Within LAK on r²SCAN geometries, monoclinic β-Ga$_{2}$O$_{3}$ (C2/m) with 8.33% of the Ga atoms replaced by Ce (3.2×10²¹ cm⁻³) (periodic array of neutral dopants, site beside 6 O, at the undoped r2SCAN lattice, no spin-orbit coupling) (remark: not checked against measurements; dopant states pin the Fermi level, so the carrier count is an estimate; the valence band edge is ill-defined) is found to have a mean energy of the minority-spin Ce f level in the conduction band (above the valence band edge) of 6.39 eV, a bottom of the minority-spin Ce f level in the conduction band (above the valence band edge) of 5.96 eV, a top of the minority-spin Ce f level in the conduction band (above the valence band edge) of 7.27 eV, a filling of the minority-spin Ce f level in the conduction band of 0.0 % and a share on Ce of the minority-spin Ce f level in the conduction band of 82 %.
monoclinic β-Ga$_{2}$O$_{3}$ (C2/m) with 4.17% of the Ga atoms replaced by Ce (1.6×10²¹ cm⁻³) (periodic array of neutral dopants, site beside 6 O, at the undoped r2SCAN lattice, site symmetry m, no spin-orbit coupling) was studied in TASK on r²SCAN geometries (remark: not checked against measurements; dopant states pin the Fermi level, so the carrier count is an estimate), where its mean energy of the minority-spin Ce f level in the conduction band (above the valence band edge) equals 6.35 eV, its bottom of the minority-spin Ce f level in the conduction band (above the valence band edge) equals 6.13 eV, its top of the minority-spin Ce f level in the conduction band (above the valence band edge) equals 6.82 eV, its filling of the minority-spin Ce f level in the conduction band equals 0.0 % and its share on Ce of the minority-spin Ce f level in the conduction band equals 89 %.